At the PBE level, Cd3S2Se3TeZn3 in P31m, #157 shows a calculated direct gap E_g,dir of 0.853 eV.
At the rVV10 level, CdO2Sn in P4/nmm, #129 shows a calculated direct gap E_g,dir of 1.371 eV.
According to PBE0@PBE, InAl3P2As2 in Pmm2 has a calculated direct gap E_g,dir of 2.677 eV.
According to r2SCAN, HfS2Se2Sn in P3m1, #156 has a calculated direct gap E_g,dir of 1.632 eV.
At the HSE06 level, half-Heusler TiPdSn in F-43m shows a calculated direct gap E_g,dir of 1.762 eV.
At the PBE0 level, Al2Ga3P5 in I-4m2, #119 shows a calculated direct gap E_g,dir of 2.921 eV.
At the GW (G0W0@LDA) level, zinc-blende InP in F-43m (+2.4% biaxial strain in the (001) plane) shows a calculated direct gap E_g,dir of 0.961 eV. In the lab, unstrained InP (sphalerite, F-43m) shows a band gap of 1.35 eV (at Γ).
According to r2SCAN, Al3As5In2 in C2, #5 (+2% biaxial strain in the (001) plane) has a calculated direct gap E_g,dir of 1.046 eV.